[r²SCAN] intermetallic CrPd4Cu3 (P4/mmm): mean Bader charge (Cr) = 1.00 e, mean Bader charge (Pd) = -0.40 e, mean Bader charge (Cu) = 0.20 e
[r²SCAN] scandium iron germanide Sc2Fe3Ge (P6_3/mmc): mean Bader charge (Sc) = 1.45 e, mean Bader charge (Fe) = -0.59 e, mean Bader charge (Ge) = -1.15 e
[r²SCAN] intermetallic Mg2ZrPt (F-43m): mean Bader charge (Mg) = 1.47 e, mean Bader charge (Zr) = 1.18 e, mean Bader charge (Pt) = -4.12 e
[r²SCAN] ruthenium germanide RuGe2 (C2/m): mean Bader charge (Ru) = -0.46 e, mean Bader charge (Ge) = 0.23 e